Formula & Symmetry & Functional & Result \\
\hline
AgSb$_{4}$Se$_{7}$ & P$\bar{3}$m1 & r2SCAN+rVV10 & R(450 nm) 57 %; R(550 nm) 55 %; R(633 nm) 49 %; R(650 nm) 49 % \\
Eu$_{2}$Zn(BO$_{3}$)$_{2}$ & C2/m & r2SCAN shifted to the HSE06 gap & refractive index n$_{c}$ at 589 nm 1.95; refractive index along the b axis at 589 nm 1.97; n(589 nm) for E ⊥ bc 2.07 \\
Na$_{2}$AmS$_{3}$ & C2/m & r2SCAN & magnetization M 0.83 Bohr magnetons per atom \\
Y2CoAl4Si2 & I4/mmm & r2SCAN & imaginary part of the interband dielectric function at 0.5 eV 18; imaginary part of the interband dielectric function at 0.75 eV 24; imaginary part of the interband dielectric function at 1 eV 23; imaginary part of the interband dielectric function at 1.25 eV 23; imaginary part of the interband dielectric function at 1.5 eV 18; imaginary part of the interband dielectric function at 2 eV 18 \\